Q: What does r2SCAN+rVV10 give for Cr on Sb's site in stibnite Sb2S3 [Pnma] (on the 4c site with 5 S neighbours at a mean 2.70 Å)?
A: The shortest Cr–S bond length, q = 0 is 2.31 Å, the chromium displacement from the lattice site in the 0 charge state is 0.32 Å, the shortest Cr–S bond length, q = -1 is 2.48 Å, the chromium displacement from the lattice site in the -1 charge state is 0.32 Å, the shortest Cr–S bond length, q = -3 is 2.48 Å and the chromium displacement from the lattice site in the -3 charge state is 0.33 Å.